At the r²SCAN level, an O atom (bonded to 1 In and 2 Zn; 3.60 Å from the defect) at interstitial H (charge +1; as a hydroxyl; nearest metals Zn at 2.4 Å, In at 2.7 Å, In at 2.9 Å, Zn at 2.9 Å and In at 2.9 Å) in amorphous InGaZnO4 (remark: not checked against measurements; a learned potential made the glass; includes a lasting rearrangement of the glass; without the cell's charged background, about 0.2 eV higher per unit of positive charge; with the core hole its sign may differ) shows an initial-state O 1s binding-energy shift (relative to its element's mean in the defect-free film) of -0.70 eV and an initial-state O 1s binding-energy shift (relative to the same atom without the defect) of -0.01 eV.